Simulation summary

PtCu2Si (Imm2); r2SCAN; states at the Fermi level: 0.38 per eV per atom
In12ScY3 (P4/mmm); r2SCAN; electrons per atom (filled shells, In 5p): 2.0; band centre from the Fermi level (filled shells, In 5p): -3.24 eV
In3IrRhZr3 (P-6); r2SCAN; field gradient Vzz (In): -10.2 ×10²¹ V/m²; field gradient's asymmetry (In): 0.55; quadrupole coupling size (In): 190 MHz; highest NQR line (In): 30.8 MHz
U3CdNa4N8 (R-3m); r2SCAN; mean Bader charge (Na): 0.85 e; mean Bader charge (Cd): 1.06 e; mean Bader charge (U): 2.48 e; mean Bader charge (N): -1.48 e
Sn4In3AuBa2 (P-4m2); r2SCAN; computed band gap with spin-orbit coupling: 0.00 eV
Ga2Au2Mg2Ba (R-3m); r2SCAN; shear modulus: 22.5 GPa; Young's modulus: 59.9 GPa; Poisson ratio: 0.33; density: 7.35 g/cm³; hydrostatic bulk modulus: 55.2 GPa; universal anisotropy index: 0.79
Sb3Se4 (C2/m); r²SCAN+rVV10; resistivity times mean free path along worst axis: 221 ×10⁻¹⁶ Ω m²
TlIBr (I4/mmm); r²SCAN+rVV10; hole mass (in the ab plane): 1.6 m_e; hole mass (along c): 15 m_e